{"formula": "gaseous Au(PF3)⁻", "case": "singlet, anion of: (trifluorophosphine)gold", "xc": "ωB97X-D3(BJ)", "Au–P separation [Å]": 2.569}